Crystal  Symmetry  System  Method  Remark  Result
Sn2TaS3Se3  -  2D form  DFT-PBEsol  -  D(E) averaged from about 0.4 eV below to about 0.4 eV above EF 0.248 states/eV per atom
YPb2VO6  Amm2  (010) surface, 6.2 Å film  vdW-DF  -  calculated Eg^dir 2.572 eV
ordered Ga0.2Al0.8P0.8As0.2  Cm  neutral aluminum vacancy (site 1 of 4), 30 atoms/cell  DFT-PBE  doubtful: the moment doesn't fit the electron count, so bands are partly filled on this k-mesh  total magnetic moment per cell 1.735 μ_B; largest local spin magnetic moment μ_spin 0.238 μ_B
ordered In0.5Al1.5O3  R3  -  DFT (LDA)  -  mh* (harmonic average over directions) 2.041 m_e
Ba2PbHfO6  P4/mmm  -  DFT-PBE  -  lattice parameter a 6.029 Å; length of lattice vector c 4.276 Å
ordered Ta0.5Nb0.5C  P-6m2  -  DFT-PBEsol  doubtful  D(E) averaged from about 0.4 eV below to about 0.4 eV above EF 0.386 states/eV per atom
Al3Cu2Ni2(001) surface  C2/m  17.6 Å thick  DFT (LDA)  doubtful: it includes the strain energy of another functional's geometry  E_surf 2.10 J/m^2
Al2CuIr  -  (110)-oriented slab, about 8 Å thick, with titanium in place of the outermost aluminum  DFT-PBEsol  -  work function 4.25 eV
ScBiSTe2  R3m  neutral sulfur vacancy (6-fold site), 30 atoms/cell  PBE+D3(BJ)  -  D(E) averaged from about 0.4 eV below to about 0.4 eV above EF 0.333 states/eV per atom
CdZn4Se5  I-4m2  (100) surface, 4.0 Å film  DFT-PBEsol  -  ⟨dNN⟩ 2.388 Å; film thickness measured between the outermost atomic centers 2.562 Å; minimum distance between any two atoms 2.363 Å
PtZrSe3Te  P3m1  neutral platinum vacancy, 24-atom cell, chemical potentials of the pure elements  PBE+D3(BJ)  -  formation energy E_f 2.73 eV
diamond cubic Si  Fd-3m  (111) surface, 15.7 Å film, hydrogen-capped  DFT-PBEsol  -  γ (relative to bulk and molecular H2) 0.135 J/m^2
SnHfO4  Pnc2  -  DFT-PBE  -  mean atomic volume 12.4 Å³ per atom
ScGe2SbSe5  P3m1  sheet, 2 layers  DFT-r2SCAN  doubtful  work function 6.52 eV
ordered InP0.5As0.5  R3m  -  PET-OMAD-S (machine-learned potential)  -  mean atomic volume 26.8 Å³ per atom
ordered La2Hf1.5Ti0.5O7  R-3m  -  DFT-PBE  doubtful: it includes the strain energy of another functional's geometry  E_form -3.51 eV per atom